{"formula": "Zr5Sn3", "sg": "P63/mcm", "case": "geometry optimized at the r²SCAN level", "xc": "r2SCAN with spin–orbit coupling + Boltzmann transport with a constant mean free path", "remark": "not checked against measurements", "transverse orbital magnetoresistance Δρ/ρ (averaged over three axes, with field times mean free path at 100 T nm) [%]": 2.1, "transverse orbital magnetoresistance Δρ/ρ (averaged over three axes, with field times mean free path at 1000 T nm) [%]": 47, "longitudinal orbital magnetoresistance Δρ/ρ (averaged over three axes, with field times mean free path at 100 T nm) [%]": 0.78, "longitudinal orbital magnetoresistance Δρ/ρ (averaged over three axes, with field times mean free path at 1000 T nm) [%]": 14}
{"formula": "Nb5Cu4Si4", "sg": "I4/m", "case": "geometry optimized at the r²SCAN level", "xc": "PBEsol + Boltzmann transport with a constant mean free path", "remark": "not checked against measurements", "transverse orbital magnetoresistance Δρ/ρ (averaged over three axes, with field times mean free path at 100 T nm) [%]": 2.8, "transverse orbital magnetoresistance Δρ/ρ (averaged over three axes, with field times mean free path at 1000 T nm) [%]": 62, "longitudinal orbital magnetoresistance Δρ/ρ (averaged over three axes, with field times mean free path at 100 T nm) [%]": 1.4, "longitudinal orbital magnetoresistance Δρ/ρ (averaged over three axes, with field times mean free path at 1000 T nm) [%]": 29}
{"formula": "ZrBeSi", "sg": "P63/mmc", "case": "geometry optimized at the r²SCAN level", "xc": "r2SCAN + Boltzmann transport with a constant mean free path", "remark": "not checked against measurements", "transverse orbital magnetoresistance Δρ/ρ (averaged over three axes, with field times mean free path at 100 T nm) [%]": 9.3, "transverse orbital magnetoresistance Δρ/ρ (averaged over three axes, with field times mean free path at 1000 T nm) [%]": 180, "longitudinal orbital magnetoresistance Δρ/ρ (averaged over three axes, with field times mean free path at 100 T nm) [%]": 6.0, "longitudinal orbital magnetoresistance Δρ/ρ (averaged over three axes, with field times mean free path at 1000 T nm) [%]": 64}
{"formula": "Zr2InN", "sg": "P63/mmc", "case": "geometry optimized at the r²SCAN level", "xc": "HSE06 + Boltzmann transport with a constant mean free path", "remark": "not checked against measurements", "transverse orbital magnetoresistance Δρ/ρ (averaged over three axes, with field times mean free path at 100 T nm) [%]": 1.6, "transverse orbital magnetoresistance Δρ/ρ (averaged over three axes, with field times mean free path at 1000 T nm) [%]": 44, "longitudinal orbital magnetoresistance Δρ/ρ (averaged over three axes, with field times mean free path at 100 T nm) [%]": 0.56, "longitudinal orbital magnetoresistance Δρ/ρ (averaged over three axes, with field times mean free path at 1000 T nm) [%]": 11}
{"formula": "MgOs3B4", "sg": "Cmcm", "case": "r2SCAN structure, axes a < c < b", "xc": "r2SCAN with spin–orbit coupling + Boltzmann transport with a constant mean free path", "remark": "not checked against measurements", "transverse orbital magnetoresistance Δρ/ρ (averaged over three axes, with field times mean free path at 100 T nm) [%]": 1.0, "transverse orbital magnetoresistance Δρ/ρ (averaged over three axes, with field times mean free path at 1000 T nm) [%]": 39, "longitudinal orbital magnetoresistance Δρ/ρ (averaged over three axes, with field times mean free path at 100 T nm) [%]": 0.25, "longitudinal orbital magnetoresistance Δρ/ρ (averaged over three axes, with field times mean free path at 1000 T nm) [%]": 7.2}
{"formula": "TiNi2Cu", "sg": "Pmmn", "case": "crystal structure from r2SCAN, cell edges a, c, b in order of increasing length", "xc": "LAK + Boltzmann transport with a constant mean free path", "remark": "not checked against measurements", "transverse orbital magnetoresistance Δρ/ρ (averaged over three axes, with field times mean free path at 100 T nm) [%]": 0.66, "transverse orbital magnetoresistance Δρ/ρ (averaged over three axes, with field times mean free path at 1000 T nm) [%]": 26, "longitudinal orbital magnetoresistance Δρ/ρ (averaged over three axes, with field times mean free path at 100 T nm) [%]": 0.27, "longitudinal orbital magnetoresistance Δρ/ρ (averaged over three axes, with field times mean free path at 1000 T nm) [%]": 7.3}
{"formula": "BaNi2P4", "sg": "I4/mmm", "case": "geometry optimized at the r²SCAN level", "xc": "LAK + Boltzmann transport with a constant mean free path", "remark": "not checked against measurements", "transverse orbital magnetoresistance Δρ/ρ (averaged over three axes, with field times mean free path at 100 T nm) [%]": 2.5, "transverse orbital magnetoresistance Δρ/ρ (averaged over three axes, with field times mean free path at 1000 T nm) [%]": 60, "longitudinal orbital magnetoresistance Δρ/ρ (averaged over three axes, with field times mean free path at 100 T nm) [%]": 1.0, "longitudinal orbital magnetoresistance Δρ/ρ (averaged over three axes, with field times mean free path at 1000 T nm) [%]": 16}
{"formula": "La2Rh2Cd", "sg": "P4/mbm", "case": "geometry optimized at the r²SCAN level", "xc": "r2SCAN with spin–orbit coupling + Boltzmann transport with a constant mean free path", "remark": "not checked against measurements", "transverse orbital magnetoresistance Δρ/ρ (averaged over three axes, with field times mean free path at 100 T nm) [%]": 2.5, "transverse orbital magnetoresistance Δρ/ρ (averaged over three axes, with field times mean free path at 1000 T nm) [%]": 63, "longitudinal orbital magnetoresistance Δρ/ρ (averaged over three axes, with field times mean free path at 100 T nm) [%]": 0.79, "longitudinal orbital magnetoresistance Δρ/ρ (averaged over three axes, with field times mean free path at 1000 T nm) [%]": 18}
{"formula": "ScNi2Ga", "sg": "Fm-3m", "case": "geometry optimized at the r²SCAN level", "xc": "r2SCAN + Boltzmann transport with a constant mean free path", "remark": "not checked against measurements", "transverse orbital magnetoresistance Δρ/ρ (averaged over three axes, with field times mean free path at 100 T nm) [%]": 0.80, "transverse orbital magnetoresistance Δρ/ρ (averaged over three axes, with field times mean free path at 1000 T nm) [%]": 25, "longitudinal orbital magnetoresistance Δρ/ρ (averaged over three axes, with field times mean free path at 100 T nm) [%]": 0.26, "longitudinal orbital magnetoresistance Δρ/ρ (averaged over three axes, with field times mean free path at 1000 T nm) [%]": 7.0}
{"formula": "Rh5B4", "sg": "P63/mmc", "case": "r2SCAN structure", "xc": "PBEsol + Boltzmann transport with a constant mean free path", "remark": "not checked against measurements", "transverse orbital magnetoresistance Δρ/ρ (averaged over three axes, with field times mean free path at 100 T nm) [%]": 2.4, "transverse orbital magnetoresistance Δρ/ρ (averaged over three axes, with field times mean free path at 1000 T nm) [%]": 56, "longitudinal orbital magnetoresistance Δρ/ρ (averaged over three axes, with field times mean free path at 100 T nm) [%]": 1.2, "longitudinal orbital magnetoresistance Δρ/ρ (averaged over three axes, with field times mean free path at 1000 T nm) [%]": 19}
{"formula": "LuCuAs2", "sg": "P4/nmm", "case": "r2SCAN structure", "xc": "HSE06 + Boltzmann transport with a constant mean free path", "remark": "not checked against measurements", "transverse orbital magnetoresistance Δρ/ρ (averaged over three axes, with field times mean free path at 100 T nm) [%]": 1.4, "transverse orbital magnetoresistance Δρ/ρ (averaged over three axes, with field times mean free path at 1000 T nm) [%]": 58, "longitudinal orbital magnetoresistance Δρ/ρ (averaged over three axes, with field times mean free path at 100 T nm) [%]": 0.64, "longitudinal orbital magnetoresistance Δρ/ρ (averaged over three axes, with field times mean free path at 1000 T nm) [%]": 10}
{"formula": "LaPd2Ga2", "sg": "P4/nmm", "case": "geometry optimized at the r²SCAN level", "xc": "PBEsol + Boltzmann transport with a constant mean free path", "remark": "not checked against measurements; a lower, magnetic state may exist", "transverse orbital magnetoresistance Δρ/ρ (averaged over three axes, with field times mean free path at 100 T nm) [%]": 3.2, "transverse orbital magnetoresistance Δρ/ρ (averaged over three axes, with field times mean free path at 1000 T nm) [%]": 74, "longitudinal orbital magnetoresistance Δρ/ρ (averaged over three axes, with field times mean free path at 100 T nm) [%]": 1.4, "longitudinal orbital magnetoresistance Δρ/ρ (averaged over three axes, with field times mean free path at 1000 T nm) [%]": 23}
{"formula": "LaNi2Ge2", "sg": "I4/mmm", "case": "r2SCAN structure", "xc": "HSE06 + Boltzmann transport with a constant mean free path", "remark": "not checked against measurements", "transverse orbital magnetoresistance Δρ/ρ (averaged over three axes, with field times mean free path at 100 T nm) [%]": 0.97, "transverse orbital magnetoresistance Δρ/ρ (averaged over three axes, with field times mean free path at 1000 T nm) [%]": 19, "longitudinal orbital magnetoresistance Δρ/ρ (averaged over three axes, with field times mean free path at 100 T nm) [%]": 0.35, "longitudinal orbital magnetoresistance Δρ/ρ (averaged over three axes, with field times mean free path at 1000 T nm) [%]": 6.8}
{"formula": "LaNi9Si2", "sg": "I41/amd", "case": "geometry optimized at the r²SCAN level", "xc": "PBEsol + Boltzmann transport with a constant mean free path", "remark": "not checked against measurements", "transverse orbital magnetoresistance Δρ/ρ (averaged over three axes, with field times mean free path at 100 T nm) [%]": 3.2, "transverse orbital magnetoresistance Δρ/ρ (averaged over three axes, with field times mean free path at 1000 T nm) [%]": 63, "longitudinal orbital magnetoresistance Δρ/ρ (averaged over three axes, with field times mean free path at 100 T nm) [%]": 1.2, "longitudinal orbital magnetoresistance Δρ/ρ (averaged over three axes, with field times mean free path at 1000 T nm) [%]": 17}
{"formula": "ZrRhGe", "sg": "Pnma", "case": "r2SCAN structure, axes b < a < c", "xc": "HSE06 + Boltzmann transport with a constant mean free path", "remark": "not checked against measurements", "transverse orbital magnetoresistance Δρ/ρ (averaged over three axes, with field times mean free path at 100 T nm) [%]": 0.79, "transverse orbital magnetoresistance Δρ/ρ (averaged over three axes, with field times mean free path at 1000 T nm) [%]": 26, "longitudinal orbital magnetoresistance Δρ/ρ (averaged over three axes, with field times mean free path at 100 T nm) [%]": 0.30, "longitudinal orbital magnetoresistance Δρ/ρ (averaged over three axes, with field times mean free path at 1000 T nm) [%]": 12}
{"formula": "Li4Ba3Sn8", "sg": "C2/m", "case": "r2SCAN-optimized geometry with lattice parameters b < c < a", "xc": "PBEsol + Boltzmann transport with a constant mean free path", "remark": "not checked against measurements", "transverse orbital magnetoresistance Δρ/ρ (averaged over three axes, with field times mean free path at 100 T nm) [%]": 2.8, "transverse orbital magnetoresistance Δρ/ρ (averaged over three axes, with field times mean free path at 1000 T nm) [%]": 81, "longitudinal orbital magnetoresistance Δρ/ρ (averaged over three axes, with field times mean free path at 100 T nm) [%]": 1.2, "longitudinal orbital magnetoresistance Δρ/ρ (averaged over three axes, with field times mean free path at 1000 T nm) [%]": 24}
{"formula": "SrNiGe2", "sg": "Cmcm", "case": "relaxed using the r2SCAN functional, c the shortest axis and b the longest", "xc": "LAK + Boltzmann transport with a constant mean free path", "remark": "not checked against measurements", "transverse orbital magnetoresistance Δρ/ρ (averaged over three axes, with field times mean free path at 100 T nm) [%]": 1.8, "transverse orbital magnetoresistance Δρ/ρ (averaged over three axes, with field times mean free path at 1000 T nm) [%]": 47, "longitudinal orbital magnetoresistance Δρ/ρ (averaged over three axes, with field times mean free path at 100 T nm) [%]": 0.69, "longitudinal orbital magnetoresistance Δρ/ρ (averaged over three axes, with field times mean free path at 1000 T nm) [%]": 16}
{"formula": "C15 LuRh2", "sg": "Fd-3m", "case": "geometry optimized at the r²SCAN level", "xc": "r2SCAN with spin–orbit coupling + Boltzmann transport with a constant mean free path", "remark": "not checked against measurements", "transverse orbital magnetoresistance Δρ/ρ (averaged over three axes, with field times mean free path at 100 T nm) [%]": 2.3, "transverse orbital magnetoresistance Δρ/ρ (averaged over three axes, with field times mean free path at 1000 T nm) [%]": 59, "longitudinal orbital magnetoresistance Δρ/ρ (averaged over three axes, with field times mean free path at 100 T nm) [%]": 0.70, "longitudinal orbital magnetoresistance Δρ/ρ (averaged over three axes, with field times mean free path at 1000 T nm) [%]": 13}
{"formula": "LaIr2Ge2", "sg": "P4/nmm", "case": "geometry optimized at the r²SCAN level", "xc": "r2SCAN + Boltzmann transport with a constant mean free path", "remark": "not checked against measurements", "transverse orbital magnetoresistance Δρ/ρ (averaged over three axes, with field times mean free path at 100 T nm) [%]": 0.79, "transverse orbital magnetoresistance Δρ/ρ (averaged over three axes, with field times mean free path at 1000 T nm) [%]": 36, "longitudinal orbital magnetoresistance Δρ/ρ (averaged over three axes, with field times mean free path at 100 T nm) [%]": 0.25, "longitudinal orbital magnetoresistance Δρ/ρ (averaged over three axes, with field times mean free path at 1000 T nm) [%]": 5.4}
{"formula": "Y3Cu4Sn4", "sg": "Immm", "case": "relaxed using the r2SCAN functional, a the shortest axis and c the longest", "xc": "HSE06 + Boltzmann transport with a constant mean free path", "remark": "not checked against measurements", "transverse orbital magnetoresistance Δρ/ρ (averaged over three axes, with field times mean free path at 100 T nm) [%]": 1.6, "transverse orbital magnetoresistance Δρ/ρ (averaged over three axes, with field times mean free path at 1000 T nm) [%]": 40, "longitudinal orbital magnetoresistance Δρ/ρ (averaged over three axes, with field times mean free path at 100 T nm) [%]": 0.48, "longitudinal orbital magnetoresistance Δρ/ρ (averaged over three axes, with field times mean free path at 1000 T nm) [%]": 9.4}
{"formula": "BaPtSb", "sg": "P-6m2", "case": "geometry optimized at the r²SCAN level", "xc": "LAK + Boltzmann transport with a constant mean free path", "remark": "not checked against measurements; without dispersion, so weakly bound layers or chains may lie too far apart", "transverse orbital magnetoresistance Δρ/ρ (averaged over three axes, with field times mean free path at 100 T nm) [%]": 0.15, "transverse orbital magnetoresistance Δρ/ρ (averaged over three axes, with field times mean free path at 1000 T nm) [%]": 8.8, "longitudinal orbital magnetoresistance Δρ/ρ (averaged over three axes, with field times mean free path at 100 T nm) [%]": 0.053, "longitudinal orbital magnetoresistance Δρ/ρ (averaged over three axes, with field times mean free path at 1000 T nm) [%]": 1.7}
{"formula": "Ti2ReB2", "sg": "P4/mbm", "case": "r2SCAN structure", "xc": "HSE06 + Boltzmann transport with a constant mean free path", "remark": "not checked against measurements", "transverse orbital magnetoresistance Δρ/ρ (averaged over three axes, with field times mean free path at 100 T nm) [%]": 1.3, "transverse orbital magnetoresistance Δρ/ρ (averaged over three axes, with field times mean free path at 1000 T nm) [%]": 38, "longitudinal orbital magnetoresistance Δρ/ρ (averaged over three axes, with field times mean free path at 100 T nm) [%]": 0.54, "longitudinal orbital magnetoresistance Δρ/ρ (averaged over three axes, with field times mean free path at 1000 T nm) [%]": 5.7}
{"formula": "SrCu2Ge2", "sg": "I4/mmm", "case": "r2SCAN structure", "xc": "HSE06 + Boltzmann transport with a constant mean free path", "remark": "not checked against measurements", "transverse orbital magnetoresistance Δρ/ρ (averaged over three axes, with field times mean free path at 100 T nm) [%]": 0.68, "transverse orbital magnetoresistance Δρ/ρ (averaged over three axes, with field times mean free path at 1000 T nm) [%]": 21, "longitudinal orbital magnetoresistance Δρ/ρ (averaged over three axes, with field times mean free path at 100 T nm) [%]": 0.20, "longitudinal orbital magnetoresistance Δρ/ρ (averaged over three axes, with field times mean free path at 1000 T nm) [%]": 7.5}
{"formula": "YPt2Si2", "sg": "I4/mmm", "case": "geometry optimized at the r²SCAN level", "xc": "r2SCAN with spin–orbit coupling + Boltzmann transport with a constant mean free path", "remark": "not checked against measurements", "transverse orbital magnetoresistance Δρ/ρ (averaged over three axes, with field times mean free path at 100 T nm) [%]": 0.70, "transverse orbital magnetoresistance Δρ/ρ (averaged over three axes, with field times mean free path at 1000 T nm) [%]": 29, "longitudinal orbital magnetoresistance Δρ/ρ (averaged over three axes, with field times mean free path at 100 T nm) [%]": 0.22, "longitudinal orbital magnetoresistance Δρ/ρ (averaged over three axes, with field times mean free path at 1000 T nm) [%]": 9.2}